First-principles data

r2SCAN on r2SCAN+rVV10 geometries predicts that a surface Al atom (bonded to 5 O, and to N of the adsorbate; 0.9 Å below the adsorbate-free surface's top heavy atom) beside reacted SiMe3(NMe2) (split into C4H12NSi (on Al and O) and CH3 (on Al)) on bare amorphous Al2O3 (coverage 0.90 per nm²) (remark: one small patch, and a learned potential made the glass; other products may be lower) has a Bader atomic charge q(Al) in the electronic ground state of 2.51 e and a Bader charge of Al with the core hole (hole charge included) of 2.92 e.